formula, space group, theory, ΔHf [eV atom⁻¹], expt.
gamma-calcium sulphate, "P6₄22, no. 181", PBE, -2.18, "formation enthalpy = -340.27 kcal/mol (soluble, α)"